First-principles data

r²SCAN run on La3WC3 [Cmcm] finished: ⟨ε_2^inter⟩ (800–2500 nm) = 12
r²SCAN run on TiPd4Zn2Ga [P4/mmm] finished: ⟨ε_2^inter⟩ (800–2500 nm) = 26
r²SCAN run on RhPtGa2 [P4/mmm] finished: ⟨ε_2^inter⟩ (800–2500 nm) = 17
r²SCAN run on D019 TiCo3 [P6_3/mmc] finished: ⟨ε_2^inter⟩ (800–2500 nm) = 32
r2SCAN+rVV10 run on Bi4AuTe7 [P-3m1] finished: ⟨ε_2^inter⟩ (800–2500 nm) = 22
r²SCAN run on Zr3Zn2Al [Cmmm] finished: ⟨ε_2^inter⟩ (800–2500 nm) = 27
r²SCAN run on Ti2TaB6 [P6/mmm] finished: ⟨ε_2^inter⟩ (800–2500 nm) = 19
r²SCAN run on ScAlGe [Cmcm] finished: ⟨ε_2^inter⟩ (800–2500 nm) = 26
r²SCAN run on HfZrRh6 [P4/mmm] finished: ⟨ε_2^inter⟩ (800–2500 nm) = 43
r²SCAN run on LaYMg2 [P4/mmm] finished: ⟨ε_2^inter⟩ (800–2500 nm) = 32
r²SCAN run on CaY2MgO [P4/mmm] finished: ⟨ε_2^inter⟩ (800–2500 nm) = 22
r²SCAN run on Ti3Ir2Au3 [P-62m] finished: ⟨ε_2^inter⟩ (800–2500 nm) = 41